DFT results

2H-WS2 (P63/mmc) with Ti on 4.17% of the W sites (7.7×10²⁰ cm⁻³) (bulk layered crystal, periodic array of neutral dopants, at the undoped r2SCAN+rVV10 lattice, no spin-orbit coupling) was studied in LAK on r2SCAN+rVV10 geometries (remark: not checked against measurements; its carriers just fill a band of the ordered array, and might be free in a random alloy), where its calculated bandgap shift upon doping, measured between the host-like band edges equals -0.110 eV. Within r2SCAN+rVV10, the reaction O-Mn(C5H5)* + H2 → O-MnH* + CpH (co-reactant's ligand exchange; following O-H* + MnCp2 → O-Mn(C5H5)* + CpH; the grafted Mn is bonded to one O and one OH of the surface) on α-cristobalite SiO2(101) with 4.9 single silanols per nm² (1.63 nm² cell) (remark: not checked against measurements; the reference surface isn't in its lowest form; the reference surface relaxed to a lower form) is found to have an adsorption energy prior to reaction, negative for binding of -0.07 eV.